gas-phase ligand exchange Ni(CH2CHCH2)Cp + SiH2I2 → NiCpI + SiH2ICH2CHCH2; ωB97X-D3(BJ); R_Ni–C (reacting bond in reactant 1) 1.94 Å; Mayer bond order of the reacting Ni-C bond in the first reactant 1.96; q_Hirshfeld(Ni) in the first reactant 0.10 e; r(Si-I) for the reacting bond of reactant 2 2.41 Å; MBO of the reacting Si–I bond in reactant 2 1.18; Hirshfeld charge of the silicon atom in the second reactant 0.24 e